Calculated properties

SnS2 monolayer/V(110) | r2SCAN+rVV10 with HSE06 band edges (remark: the sheet didn't stay whole; this method failed a lab check: a barrier's change between two contacts, against spectra) | Schottky barrier height for electrons: 1.161 eV | Schottky barrier height for holes: 1.302 eV
W2B(101) covered by La(111) | r2SCAN+rVV10 | W_sep: 3.53 J/m² | interfacial work of adhesion (bounded above by 2γ of the metal): 1.70 J/m² | wetting angle: 0 degrees | equilibrium interfacial distance d0: 2.15 Å
Ir2Si/GaAs(100) stack | r2SCAN with HSE06 band edges (remark: this method failed its lab check) | Schottky barrier height for electrons: 0.74 eV | Schottky barrier height for holes: 0.48 eV
Zr3Au/AlAs(001) stack | r2SCAN with HSE06 band edges (remark: this method failed its lab check) | Schottky barrier height for electrons: 0.60 eV | Schottky barrier height for holes: 1.40 eV
Si substituting for Ga or In at the TiN(001)/In0.5Ga0.5As(001) interface, 1.44×10¹⁴ atoms/cm² | DFT-r2SCAN (remark: a nearly equal site gives another shift; an idealized interface; this method failed its lab check on Si and Ge) | energy of segregation to the interface from within In0.5Ga0.5As: -0.46 eV
PbTiO3/La0.5Bi0.5ScO3 on PbTiO3(001) | a dielectric-dependent hybrid+SOC | band offset VBM(PbTiO3) − VBM(La0.5Bi0.5ScO3): 0.119 eV | calculated band gap Eg of PbTiO3: 2.467 eV | calculated band gap Eg of La0.5Bi0.5ScO3: 3.769 eV
NiB/AlGaAs2(001) stack | DFT-r2SCAN | areal energy density of the interface: 0.98 J/m²
film of monoclinic Pt3Si(110) on hexagonal MoTe2(0001) | r2SCAN+rVV10 | shortest nearest-neighbor distance across the interface: 2.69 Å | interface dipole barrier: 1.15 eV
Pmmn Ag3Sn(001) on I-42d CuBSe2(110) | r2SCAN+rVV10 | shortest nearest-neighbor distance across the interface: 2.38 Å | interface dipole barrier: -0.19 eV
cubic HfO2(110) on a tetragonal AlInAs2(100) [zincblende (110)] substrate | r2SCAN+rVV10 with HSE06 band edges | band offset VBM(HfO2) − VBM(AlInAs2): -3.79 eV | band offset CBM(HfO2) − CBM(AlInAs2): 0.25 eV
crystalline CdRh on amorphous HfO2 | DFT-r2SCAN (remark: a learned potential made the glass) | vacuum WF of the gate electrode with the dielectric removed: 4.482 eV | unrelaxed work of adhesion: 1.043 J/m²
film of tetragonal InGaAs2(100) [zincblende (110)] on tetragonal AlGaAs2(100) [zincblende (110)] | r2SCAN+rVV10 | W_sep: 1.77 J/m² | distance between the closest film and substrate atoms: 2.43 Å | interface dipole potential step: 0.12 eV